| crystal | space group | observed | method | result |
|---|---|---|---|---|
| orthorhombic TiGe | Pnma, #62 | - | the RPA on formation and cohesion (on r2SCAN's orbitals) | RPA atomization energy per atom 4.82 eV atom⁻¹ |
| kesterite-type Ag₂ZnGeS₄ | - | Ag2ZnGeS4 (phase not stated): formation enthalpy = -449.2 kJ/mol, or -0.582 eV/atom (298 K) | the RPA on formation and cohesion (on r2SCAN's orbitals) | RPA atomization energy per atom 3.16 eV atom⁻¹; RPA-calculated E_form -0.49 eV atom⁻¹ |
| rhombohedral Ba₃(AsO₄)₂ | R-3m, #166 | formation enthalpy = -3421.7 kJ/mol (298.15 K) | the RPA on formation and cohesion (on r2SCAN's orbitals) | RPA atomization energy per atom 4.98 eV atom⁻¹; RPA-calculated E_form -2.62 eV atom⁻¹ |
| inverse perovskite Ca₃TlN | - | - | the RPA on formation and cohesion (on r2SCAN's orbitals) | RPA atomization energy per atom 2.98 eV atom⁻¹; RPA-calculated E_form -0.643 eV atom⁻¹ |
| Y4Rh7As6 | Im-3m | - | the RPA on formation and cohesion (on r2SCAN's orbitals) | RPA atomization energy per atom 5.41 eV atom⁻¹ |
| Sr3(BO3)2 | R-3c | - | the RPA on formation and cohesion (on r2SCAN's orbitals) | RPA atomization energy per atom 5.91 eV atom⁻¹; RPA-calculated E_form -3.14 eV atom⁻¹ |
| monoclinic Li₄B₂O₅ | C2/c, #15 | - | the RPA on formation and cohesion (on r2SCAN's orbitals) | RPA atomization energy per atom 5.13 eV atom⁻¹; RPA-calculated E_form -2.479 eV atom⁻¹ |
| tetragonal Ca₂Ta₅O₉ | P4/mmm, #123 | - | the RPA on formation and cohesion (on r2SCAN's orbitals) | RPA atomization energy per atom 6.77 eV atom⁻¹; RPA-calculated E_form -2.67 eV atom⁻¹ |
| IrO2 | P42/mnm | cohesive energy = 4.6736 eV per atom (tetragonal, 0 K), formation enthalpy = -242.7 kJ/mol (298.15 K) | the RPA on formation and cohesion (on r2SCAN's orbitals) | RPA atomization energy per atom 4.85 eV atom⁻¹; RPA-calculated E_form -0.80 eV atom⁻¹ |
| rhombohedral Li₂CaAl₂Si₂ | R-3m, #166 | - | the RPA on formation and cohesion (on r2SCAN's orbitals) | RPA atomization energy per atom 3.16 eV atom⁻¹; RPA-calculated E_form -0.33 eV atom⁻¹ |
| orthorhombic ZrTi₂O | Cmmm, #65 | - | the RPA on formation and cohesion (on r2SCAN's orbitals) | RPA atomization energy per atom 5.90 eV atom⁻¹ |
| Ti3Fe2Be | P4/mmm | - | the RPA on formation and cohesion (on r2SCAN's orbitals) | RPA atomization energy per atom 4.55 eV atom⁻¹ |
| orthorhombic BaSiO₃ | P2₁2₁2₁, #19 | formation enthalpy = -1623.6 kJ/mol, or -3.3655 eV/atom (298 K) | the RPA on formation and cohesion (on r2SCAN's orbitals) | RPA atomization energy per atom 5.99 eV atom⁻¹; RPA-calculated E_form -3.27 eV atom⁻¹ |
| YSc(BO3)2 | R-3 | - | the RPA on formation and cohesion (on r2SCAN's orbitals) | RPA atomization energy per atom 6.77 eV atom⁻¹; RPA-calculated E_form -3.35 eV atom⁻¹ |
| monoclinic SrCa₃Hf₄O₁₂ | Pm, #6 | - | the RPA on formation and cohesion (on r2SCAN's orbitals) | RPA atomization energy per atom 6.70 eV atom⁻¹; RPA-calculated E_form -3.65 eV atom⁻¹ |
| Ti₂GaC MAX phase | P6₃/mmc, #194 | - | the RPA on formation and cohesion (on r2SCAN's orbitals) | RPA atomization energy per atom 5.55 eV atom⁻¹ |
| Ca3Ga3TaSi2O14 | P321 | - | the RPA on formation and cohesion (on r2SCAN's orbitals) | RPA atomization energy per atom 5.73 eV atom⁻¹; RPA-calculated E_form -2.93 eV atom⁻¹ |
| rhombohedral Na₆TeO₆ | R-3, #148 | - | the RPA on formation and cohesion (on r2SCAN's orbitals) | RPA atomization energy per atom 3.49 eV atom⁻¹; RPA-calculated E_form -1.72 eV atom⁻¹ |
| tetragonal Pd₄Zn₃Al | I4/mmm, #139 | - | the RPA on formation and cohesion (on r2SCAN's orbitals) | RPA atomization energy per atom 3.31 eV atom⁻¹; RPA-calculated E_form -0.70 eV atom⁻¹ |
| rhombohedral Li₆AgCd₂ | R-3m, #166 | - | the RPA on formation and cohesion (on r2SCAN's orbitals) | RPA atomization energy per atom 1.63 eV atom⁻¹; RPA-calculated E_form -0.14 eV atom⁻¹ |
| epsilon-Ti2N | P42/mnm | - | the RPA on formation and cohesion (on r2SCAN's orbitals) | RPA atomization energy per atom 5.97 eV atom⁻¹ |
| RuB | P-6m2 | - | the RPA on formation and cohesion (on r2SCAN's orbitals) | RPA atomization energy per atom 6.38 eV atom⁻¹; RPA-calculated E_form -0.30 eV atom⁻¹ |
| orthorhombic Hf₂Be₃ | Cmcm, #63 | - | the RPA on formation and cohesion (on r2SCAN's orbitals) | RPA atomization energy per atom 4.58 eV atom⁻¹; RPA-calculated E_form -0.12 eV atom⁻¹ |
| Hf3ZrN | Pm | - | the RPA on formation and cohesion (on r2SCAN's orbitals) | RPA atomization energy per atom 6.71 eV atom⁻¹ |